optPBE-vdW gives Rh4Zn3Al intermetallic [I4/mmm] a density of states within about 0.2 eV of the Fermi level of 0.431 states/eV per atom.

GFN1-xTB (tight binding) predicts that ordered WS0.75Se1.25 [P3m1] (+2.4% biaxial strain in the (0001) plane) has a theoretical smallest direct gap of 0.400 eV.